gallium arsenide (F-43m, No. 216), (110) cleavage through a layer of interstitial H, hydrogen sheet of 4.4 atoms per nm², i.e. 1 per primitive 1×1 cell, uncharged cell, split between atomic planes separated by 2.00 Å, each half ending in gallium and arsenic by PBEsol on rescaled r2SCAN geometries (remark: not checked against measurements; may be of another magnetic state; the guests' form in the crystal is probably only metastable) → change in the relaxed work of separation per H atom (its segregation energy from the crystal to the new surface, negative if it embrittles) -0.88 eV, relative change in the relaxed work of separation (from the pure crystal's) -45.3 %, relaxed work of separation (both faces together) 0.756 J/m²